DFT results

Ti4WRu3 (P4/mmm) was studied in HSEsol, where its computed band gap equals 0.00 eV. La2Ir2GeSi (#99) was studied in vdW-DF2, where its computed band gap equals 0.00 eV.